Simulation summary

r2SCAN meta-GGA run on YLa3Sb4 (space group Cmmm), lutetium substitutional on yttrium, 1 of 4 replaced finished: a-axis length = 9.144 Å, lattice parameter b = 12.94 Å, length of lattice vector c = 4.578 Å, average bond length at the dopant site (6 nearest neighbors) = 3.146 Å, ΔV/V (per-atom volumes) = -0.361 %
DFT (PBEsol) run on AuMgBa (space group P4/nmm), (101) surface, 7.9 Å thick layer finished: workfunction = 3.35 eV
r2SCAN meta-GGA run on Y2Ge3 (space group Immm), (001) surface, 12.5 Å thick layer finished: γ_surf = 1.83 J m-2
r2SCAN+SOC run on Zn8IrMg3 (space group Cm), neutral magnesium vacancy defect (next to 1 Ir, 3 Mg and 12 Zn), 36 atoms per supercell, pure elements as reference (remark: doubtful: it includes the strain energy of another functional's geometry) finished: energy of formation = 1.11 eV